First-principles data

tetragonal Ag2KTe2 [No. 139] by r2SCAN+rVV10 -> atomic volume 28.7 Å³/atom
Ca2Pd2Ge [Fdd2] by DFT (r2SCAN) -> atomic volume 21.4 Å³/atom
tetragonal GaMnPt5 [No. 123], neutral manganese monovacancy by DFT (r2SCAN) -> ΔM_tot per vacancy -4.04 μB
CaYO(BO3) [Pnma] by r2SCAN+rVV10 -> formation energy -3.43 eV per atom
monoclinic F5Mn3O [No. 12] by r2SCAN+U -> calculated Eg (direct) 1.34 eV
hexagonal B4Rh5 [No. 194] by DFT (r2SCAN) -> mass density 9.57 g/cm3, E_hull (compound itself excluded from the hull) -5 meV/atom, cohesion energy 6.19 eV per atom, electronic density of states at the Fermi level N(EF) 0.43 per eV per atom; vs experimental value: density 9.6 g/cm³ (hexagonal, theoretical density)
trigonal MgMnTe2 [No. 164] by r2SCAN+rVV10 -> weighted surface energy of the Wulff shape 0.52 J m⁻², relative area of the most exposed facet family in the Wulff construction 38 %, ECS flatness 1, degree of elongation of the equilibrium particle shape 1.024, sphericity (Wulff construction) 0.95, formation energy of a 5 nm nanoparticle -0.651 eV per atom
La4PdIn12 [Im-3m] by DFT (r2SCAN) -> calculated VBM–CBM gap 0.00 eV
MnCuAs [Pnma] by DFT (r2SCAN) -> mass density 7.06 g/cm3, E_hull (compound itself excluded from the hull) 49 meV/atom, cohesion energy 3.58 eV per atom
tetragonal AgAlMg14 [No. 123] by DFT (r2SCAN) -> bulk elastic modulus 44 GPa
triclinic Ga41Mo8O [No. 1], non-spin-polarized by DFT (r2SCAN) -> atomic volume 17.1 Å³/atom
monoclinic Pb5Te7(111) slab [No. 12] by r2SCAN+rVV10 -> E_surf 0.18 J m⁻²